Simulation summary

* dissociative electron attachment to gas-phase AlH3 yielding AlH2⁻ + H: r2SCAN-D4//ωB97X-D3(BJ) (remark: not checked against measurements) thermochemical threshold Eth(0 K) 2.48 eV